Simulation summary

At the r2SCAN level, Y3Au4In2 (space group Amm2) shows an average volume of yttrium atoms by Bader partitioning of 15.6 Å3, an average volume of gold atoms by Bader partitioning of 27.1 Å3 and an average volume of indium atoms by Bader partitioning of 22.8 Å3.
At the r2SCAN level, CrTa3S6 (space group P6322) shows an average volume of chromium atoms by Bader partitioning of 10.0 Å3, an average volume of tantalum atoms by Bader partitioning of 13.2 Å3 and an average volume of sulfur atoms by Bader partitioning of 21.0 Å3.
According to r2SCAN, Y6SbP3Se2 (space group C2/m) has an average volume of yttrium atoms by Bader partitioning of 15.7 Å3, an average volume of antimony atoms by Bader partitioning of 38.7 Å3, an average volume of phosphorus atoms by Bader partitioning of 31.4 Å3 and an average volume of selenium atoms by Bader partitioning of 32.8 Å3.
At the r2SCAN level, Li3ReH6 (space group Cmc21) shows an average volume of lithium atoms by Bader partitioning of 3.4 Å3, an average volume of rhenium atoms by Bader partitioning of 18.1 Å3 and an average volume of hydrogen atoms by Bader partitioning of 8.2 Å3.